Calculated properties

When a C atom (in C2H6InO3; bonded to 3 H and In) of the adsorbed product of the step O-InMe2* + O3 → O-InMe(CH2-OOOH)* (earlier: InMe3 binds at O-H and loses Me as CH4) on α-cristobalite SiO2(101) with 4.9 single silanols per nm² (coverage 0.61 per nm²) is calculated with r2SCAN ΔSCF on r2SCAN+rVV10 geometries (remark: not checked against measurements; the product may have lower forms), the core-level C 1s binding-energy shift (relative to C bonded to 3 H and In in gaseous InMe3) is 0.06 eV, the initial-state part of the C 1s shift (relative to C bonded to 3 H and In in gaseous InMe3) is 0.77 eV and the final-state (screening) part of the C 1s shift (relative to C bonded to 3 H and In in gaseous InMe3) is -0.71 eV.
When a C atom (in CH3Cl2Si; bonded to 3 H and Si) of reacted SiMeCl3 (split into CH3Cl2Si (on Ru) and Cl (on Ru)) on bare Ru(0001) (coverage 0.99 per nm²) is calculated with PBEsol ΔSCF on r2SCAN+rVV10 geometries (remark: not checked against measurements; other products may be lower), the core-level C 1s binding-energy shift (relative to C bonded to 3 H and Si in gaseous SiMeCl3, after adding the adsorbate-free surface's work function) is -1.77 eV.